We ran r2SCAN meta-GGA on Cu substituting for Ti at the Σ3 (112)[1-10] symmetric tilt grain boundary in rock-salt TiN (one solute per 0.88 nm² of GB, occupying the most loosely packed Ti site) (remark: not checked against measurements) and found that its segregation energy E_seg (zero: solute substituting in bulk TiN, negative: bound) is 0.01 eV.